- a Si dangling bond (backed by two O and one Si) near the interface of SiO2 on Si0.75Ge0.25(110) strained to Si, 1.4 Å into the amorphous SiO2 from interface 1, total charge 0, reaction: Si-F + H2O → Si-OH + HF: r²SCAN+rVV10 (remark: one path at one site in one model; an end point may not be fully relaxed; the reactants have a lower arrangement; not checked against measurements) energy of the initial state relative to the neutral passivated site alone and H2O in the gas 0.33 eV